First-principles data

1. MnCo₈ intermetallic (I4/mmm): r2SCAN meta-GGA magnetic moment 2.00 μ_B/atom
2. rubidium tungsten sulfide Rb₂WS₄ (Pnma): r2SCAN+rVV10 magnetic moment 0.00 μ_B/atom
3. MgNi4O8 (R-3m): HSE06 hybrid DFT magnetic moment 0.00 μ_B/atom
4. Ba1 Fe2 O12 Se4 (P2/c): HSE06 hybrid DFT magnetic moment 0.00 μ_B/atom
5. As2 O7 Zn2 (Fd3̄m): HSE06 hybrid DFT magnetic moment 0.00 μ_B/atom
6. strontium iron oxide Sr₁₆Fe₁₆O₄₇ (I4/mmm): r2SCAN+U magnetic moment 0.84 μ_B/atom
7. perovskite NaSbO₃ (Pnma): r2SCAN meta-GGA magnetic moment 0.00 μ_B/atom
8. CeMgGa intermetallic (P6̄2m): r2SCAN meta-GGA (remark: the magnetic order is undecided) magnetic moment 0.00 μ_B/atom